- FeCo2 (P4/mmm): r²SCAN, Reuss's bound at 300 K bulk modulus in the Reuss approximation at T = 300 K from the r2SCAN meta-GGA 192.8 GPa
- Sc2SnC (P63/mmc): r²SCAN, Reuss's bound at 300 K bulk modulus in the Reuss approximation at T = 300 K from the r2SCAN meta-GGA 95.7 GPa
- V6CoNi (Pm-3): r²SCAN, Reuss's bound at 300 K bulk modulus in the Reuss approximation at T = 300 K from the r2SCAN meta-GGA 214.5 GPa
- ordered Sr0.25Ca0.75O (Pm-3m): r²SCAN, Reuss's bound at 300 K bulk modulus in the Reuss approximation at T = 300 K from the r2SCAN meta-GGA 103.4 GPa